Sn2Ni3Sb2(010) surface (space group Cm), film 4.0 angstroms in thickness by DFT (r2SCAN) → workfunction 4.60 eV